First-principles data

CaSnF4 [P4/mmm, tetragonal] / HSE06 / calculated minimum direct band gap 5.04 eV / calculated fundamental gap including spin–orbit effects 4.51 eV / calculated minimum direct band gap with spin-orbit coupling 5.01 eV
Ca2FeVO6 [P2_1/c, monoclinic] / HSE06 / calculated minimum direct band gap 2.62 eV